With RPBE//rev-vdW-DF2, we obtain for Ti(CH3)I3 adsorbed on an aluminum-terminated γ-TiAl(110) slab (remark: the same calculation in rev-vdW-DF2 missed its lab check) a ΔE_form (ref. Ti(s), CH4(g), HI(g), H2(g)) of -3.64 eV. Calculations on CCHCHC adsorbed on the Ir (211) facet with RPBE//rev-vdW-DF2 (remark: the same calculation in rev-vdW-DF2 missed its lab check) yield a reaction energy of formation from gaseous CH4 and gaseous H2 of 5.09 eV.